{"compound": "BaPt2Au", "space_group": "R-3m", "method": "r2SCAN meta-GGA", "field gradient Vzz (Ba) [×10²¹ V/m²]": -14.0, "field gradient's asymmetry (Ba)": 0.00, "quadrupole coupling size (Ba) [MHz]": 79.9, "highest NQR line (Ba) [MHz]": 39.9}
{"compound": "Zr3S", "space_group": "I-4", "method": "r2SCAN meta-GGA", "shear modulus [GPa]": 57.6, "Young's modulus [GPa]": 149, "Poisson ratio": 0.29, "density [g/cm³]": 6.51, "hydrostatic bulk modulus [GPa]": 121, "universal anisotropy index": 0.12}
{"compound": "brannerite-type CdV2O6", "method": "r2SCAN meta-GGA", "elastic constant (C46) [GPa]": 11.0}
{"compound": "Rb2KAu3Sb2", "space_group": "R-3m", "method": "r2SCAN+rVV10", "mean electron mass [m_e]": 0.31}
{"compound": "TlPbDyBr6", "space_group": "P-31c", "method": "r2SCAN+rVV10", "distance to the next valence band [eV]": 0.07}
{"compound": "ScAl2Sn", "space_group": "I4/mmm", "method": "r2SCAN meta-GGA", "mean Bader basin volume (Sc) [Å³]": 11.8, "mean Bader basin volume (Al) [Å³]": 19.3, "mean Bader basin volume (Sn) [Å³]": 26.9}
{"compound": "BaLaCuTeSe2", "space_group": "Cmcm", "method": "HSE06 hybrid DFT", "theoretical least direct gap [eV]": 1.86, "theoretical band gap with spin-orbit coupling [eV]": 1.56, "theoretical least direct gap with spin-orbit coupling [eV]": 1.71}
{"compound": "Zr3PdPt2ZnIn2", "space_group": "Amm2", "method": "r2SCAN meta-GGA", "states at Fermi level with spin-orbit coupling [per eV per atom]": 0.28}
{"compound": "Zn2MnSiO6", "space_group": "P21", "method": "HSE06 hybrid DFT", "theoretical band gap [eV]": 2.63}
{"compound": "Mg3Ru3Ge2Si", "space_group": "P-62m", "method": "r2SCAN meta-GGA", "resistivity times mean free path along worst axis [×10⁻¹⁶ Ω m²]": 40.3}
{"compound": "UCu2Si2", "space_group": "I4/mmm", "method": "r2SCAN meta-GGA", "states at Fermi level with spin-orbit coupling [per eV per atom]": 0.52}
{"compound": "InAl2As3", "space_group": "Cc", "method": "r2SCAN+rVV10", "field gradient Vzz (In) [×10²¹ V/m²]": 0.97, "field gradient's asymmetry (In)": 0.74, "quadrupole coupling size (In) [MHz]": 18.2, "highest NQR line (In) [MHz]": 2.89}
{"compound": "Sc3PtAu2", "space_group": "P4/mmm", "method": "r2SCAN meta-GGA", "energy of formation [eV/atom]": -1.01}
{"compound": "LaPdGe3", "space_group": "P2/m", "method": "r2SCAN meta-GGA", "resistivity times mean free path along worst axis [×10⁻¹⁶ Ω m²]": 53.7}
{"compound": "YPd2Zn2", "space_group": "I4/mmm", "method": "r2SCAN meta-GGA", "nearest neighbours (Pd–Zn) [Å]": 2.57, "nearest neighbours (Y–Pd) [Å]": 3.04}
{"compound": "Ba2MgO3", "space_group": "C2/c", "method": "r2SCAN meta-GGA", "mean electron mass [m_e]": 1.40}